Simulation summary

CuAg3Cd2I8 (space group C2, #5) by DFT-r2SCAN → energy of mixing from Ag2CdI4 and Cu2CdI4 in the I-42m structure 1.375 meV/atom